Computed values

r2SCAN+rVV10 gives Sr8Sn8HF31 (P1) a volume of 15.8 Å³ per atom.
r2SCAN+rVV10 gives AgBiS2 (silver bismuth sulfide) (P-3m1) (spin-unpolarized) a formation enthalpy of -0.29 eV atom⁻¹. In the lab, AgBiS2 (phase not stated) shows a formation enthalpy of -118.6 kJ/mol (298 K, EMF).
HSE06 gives AuI (gold iodide) (Cmcm) a computed smallest direct gap of 1.05 eV.
r2SCAN gives the (010) surface of Pd5Au4In (Cmmm) (slab: large) an adsorption energy E_ads of O at the r2SCAN level of 2.68 eV, a ΔE_ads(OOH) at the r²SCAN level of 4.31 eV and a r2SCAN adsorption energy of O relative to that of OOH of -1.63 eV.
r2SCAN gives Mn2TaWN4 (manganese tantalum tungsten nitride) (Pmmn) a maximum local magnetic moment of 3.82 μ_B, a J_s of 0.00 T, an absolute spin polarisation at the Fermi level of 0.00 % and an energy advantage of parallel spin alignment over the best alternative arrangement of -74 meV per magnetic atom.
r2SCAN gives ScMoB4 (scandium molybdenum boride) (Pbam) a B_0 of 232 GPa.
r2SCAN gives Be3Ga2Si6O18 (C2) a D_calc of 3.04 g/cc, an E_compound − E_competing phases of 64 meV/atom and a crystal binding energy relative to isolated atoms of 6.11 eV atom⁻¹.
r2SCAN+rVV10 predicts that CaMg3Te4 (calcium magnesium telluride) (P-3m1) has a total magnetic moment per atom of 0.00 Bohr magnetons per atom.
r2SCAN predicts that MgHfGe3O9 (P-1) has a D_calc of 6.65 g/cc, an E_compound − E_competing phases of 99 meV/atom and a crystal binding energy relative to isolated atoms of 5.58 eV atom⁻¹.
r2SCAN gives V4Au2C3 (P-3m1) a B_0 of 224 GPa.
r2SCAN+rVV10 predicts that CsHf2ZrTiN5 (R3m) has a total magnetic moment per atom of 0.00 Bohr magnetons per atom.
r2SCANh gives Sr16Sn7TeO32 (P2/m) a computed electronic band gap E_g with SOC included of 2.47 eV, a D_calc of 5.70 g/cc and an E_compound − E_competing phases of 46 meV/atom.